DFT results

| crystal | space group | case | method | remark | energy of formation [eV per atom] |
|---|---|---|---|---|---|
| Cd2Nb2O7 | C2/m | - | HSE | - | -2.25 |
| PrLi2In | Fm-3m | - | SevenNet-l3i5 (machine-learned potential) | - | -0.33 |
| KLaHf2O6 | Amm2 | initial space group Cm | r²SCAN | - | -3.65 |
| MoReTe4 | P-6m2 | - | LAK | doubtful: it includes the strain energy of another functional's geometry | 0.01 |
| cubic perovskite CsCdF3 | Pm-3m | - | MS-B86bl | - | -2.30 |
| PbGe2SSe2 | Imm2 | - | r2SCAN+rVV10 | doubtful: it includes the strain energy of another functional's geometry | -0.32 |
| Mg2Hg2ZnS5 | R3m | - | HSE | - | -0.87 |
| BiSbSeTe2 | R3m | - | optB88-vdW | doubtful: it includes the strain energy of another functional's geometry | -0.23 |
| AgAu3O4 | P1 | - | GGA-PBEsol | - | -0.08 |
| Ag2Bi2O2SSe | P4mm | - | r2SCAN+D3(BJ) | - | -0.76 |
| Lu6TeO12 | R-3 | - | GGA-PBEsol | - | -3.16 |
| BiCrF6 | R-3 | - | WC | doubtful: it relaxed to a cell whose proportions differ from the given one's by over 8% | -2.57 |